| crystal | symmetry | theory | remark | result |
|---|---|---|---|---|
| TiO(SO3) | No. 14 | r2SCAN+U+rVV10 | - | E_f -2.21 eV atom⁻¹ |
| SrMnO4 | No. 88 | the RPA on formation and cohesion (on r2SCAN's orbitals) | from α-Mn | ACFDT-RPA formation energy -2.05 eV atom⁻¹ |